Simulation summary

compound & symmetry & case & method & remark & result \\
\hline
Ru(cyclo[CCHCHCHCHCH])(chd)* → Ru(chd)* + cyclo[CCHCHCHCHCH]* on Ru(10-11) & - & chd: 1,3-cyclohexadiene & rev-vdW-DF2 & this method missed its lab check & reaction barrier measured from the adsorbed reactant 0.66 eV \\
hydroxylated (101) face of α-cristobalite SiO₂ with 4.9 OH nm⁻² present as single silanols & - & band of the Hf-O stretch of OH bonded to Hf (mixed with the motion of the slab's own bonds; the highest in wavenumber of 3 such; one mode per cell) at the reacting site before the step Hf-O-H* + HfCl4 → Hf-O-HfCl3* + HCl (earlier: HfCl4 binds at O-H and loses Cl as HCl, then H2O replaces the grafted group's Cl with OH, releasing HCl (three times)), cell area 1.6 nm² & r2SCAN+rVV10 & not checked against measurements; less sure, as it couples to atoms that were held & integrated IR absorption intensity per cell, polarised along the surface normal 66 km/mol \\
amorphous InGaZnO4 & - & O atom (bonded to 1 In, 1 Ga and 2 Zn; 2.43 Å from the defect) at interstitial H (charge -1; as H on metal; nearest metals Zn at 1.7 Å, In at 1.9 Å, Zn at 2.6 Å, Zn at 3.4 Å and Ga at 3.4 Å) & DFT-r2SCAN & not checked against measurements; a learned potential made the glass; usually not the lowest form at this charge; without the cell's charged background, about 0.2 eV higher per unit of positive charge; with the core hole its sign may differ & O 1s BE shift (initial state only) vs. mean O BE of the defect-free film -0.13 eV; O 1s BE shift (initial state only, same atom, defective minus pristine) -0.08 eV \\
Ti-doped t-ZrO₂ (P42/nmc, 12.5% Ti on cation sites) & - & coherent with the (111) plane of the polar phase at 0% biaxial strain, in its own most stable orientation, one SQS supercell (Zr₂₈Ti₄O₆₄) & DFT-PBEsol & not checked against measurements; the tetragonal cell is distorted, and is tetragonal only on average & average ion-clamped dielectric constant ε_∞ 5.70 \\
charge-compensated Gd-doped tetragonal Hf₀.₅Zr₀.₅O₂ (P42/nmc) with Gd on 12.5% of cation sites and vacancies on 3.12% of O sites & - & 0 GPa, Hf₁₄Zr₁₄Gd₄O₆₂ quasirandom supercell, single configuration & DFT-PBEsol & the same calculation in r2SCAN+rVV10 missed its lab check; the tetragonal cell is distorted, and is tetragonal only on average; nearer to cubic than to tetragonal & energy referenced to the polar Pca21 structure -24.4 meV per formula unit \\
gaseous tBu-amd⁺ & - & rearranged, cation of: the neutral radical of the N,N'-di-tert-butylacetamidinato ligand & ωB97M-V//ωB97X-D3(BJ) & - & spin multiplicity of the ground state 1 \\
non-crystalline Ga-Zn oxide of metal composition Ga:Zn = 1:1 & - & Zn atom (bonded to 4 O at 1.87 to 2.11 Å), defect-free, melt-quenched sample 2 & DFT-r2SCAN & such values missed their lab check; a learned potential made the glass & ⁶⁷Zn quadrupole coupling constant (C_Q) -24.9 MHz; electric field gradient asymmetry parameter 0.61 \\
corundum (Al₂O₃) & - & C in an interstitial position, defect charge +3, electron spin 1/2, point symmetry ~C1 & r2SCAN on HSE06 geometries & a lower, rearranged state exists & total spin population on the Al atoms 0.02 electrons; total spin population on the C atoms 0.66 electrons; total spin population on the O atoms 0.32 electrons \\
beta-Si₃N₄ & - & silicon–nitrogen divacancy, charge 0, spin 1/2, on the N site with 3 Si at a mean 1.73 Å, about Cs symmetry, nucleus: Si with 4 N at 1.70 to 1.77 Å, 3.41 Å from the atom with the most spin, mean of 2 alike & PBEsol on HSE06 geometries & the isotropic part lacks core polarization & isotropic hyperfine constant a(²⁹Si) 2.18 MHz; ²⁹Si dipolar hyperfine coupling T (A∥ = a_iso + 2T) -0.29 MHz \\
zirconium silicide Zr₂Si & I4/mcm & Si-site Cl & PBEsol + defect scattering theory & not checked against measurements & orientationally averaged specific residual resistivity (dilute limit) 10.4 μΩ cm per at.% \\
Co cluster with 6 atoms on Cu(111) & - & non-reacted adsorption configuration & RPBE & the same calculation in r2SCAN+rVV10 missed its lab check & energy of the heaped or upright form less the flat-lying form -0.02 eV \\
HfO2 & Pca21 & Ti on Hf's site next to a vacancy of O, in its lowest form at each charge & DD-r2SCAN & not checked against measurements & relaxation volume ΔV_rel of the +1 charge state, Fermi energy at the valence band edge -2.7 Å^3; relaxation volume at charge +1, Fermi level at the bottom of the conduction band -0.9 Å^3 \\
isolated Ne⁰–Rb⁰ atom pair & - & lowest-energy electronic state found & scalar-relativistic r2SCAN & - & E_HOMO at R = 0.2 Å -4.07 eV; E_HOMO at R = 0.25 Å -4.30 eV; E_HOMO at R = 0.3 Å -3.42 eV; E_HOMO at R = 0.35 Å -4.50 eV; E_HOMO at R = 0.4 Å -4.10 eV; E_HOMO at R = 0.45 Å -3.78 eV \\
reaction SiF₄* → SiF₃* + F* on Ru/Si-terminated CsCl-type RuSi(110) & - & - & RPBE//rev-vdW-DF2 & DFT didn't follow the whole path & reaction barrier measured from the adsorbed reactant 1.30 eV; transition-state energy relative to the gas-phase reactant 1.40 eV \\
wurtzite GaN & P6₃mc & Pt in an interstitial position, overall spin moment 0 μB when the defect charge is +2, 1 μB when it is +1 & r2SCAN + one-dimensional multiphonon theory with HSE06 coupling & such values missed their lab check badly, and real capture can be far faster & hole capture cross-section σ_p at 300 K via direct multiphonon emission, defect charge q = +1 before capture 1.7e-21 cm² \\
amorphous phase of In-Ga-Zn-O with 5:1:3 cation stoichiometry & - & Ga atom (bonded to 4 O at 1.81 to 1.92 Å), defect-free, melt-quenched sample 3 & HSE06 on r2SCAN geometries & such values missed their lab check; a learned potential made the glass & ⁷¹Ga quadrupolar coupling constant C_Q 18.1 MHz \\